DFT results

formula  system  functional  remark  length of the new As-N bond in the product [Å]
amorphous Si$_{2}$N$_{2}$O (1.7 NH$_{2}$/nm², 3.4 OH/nm², 3.4 NH/nm²)  reaction N-H* + AsH3 → N-AsH2* + H2, 1.18 nm² cell  r2SCAN+rVV10  its edge-sharing tetrahedra may be unusually reactive; one patch of a glass that a learned potential made; the slab has a lower form  1.86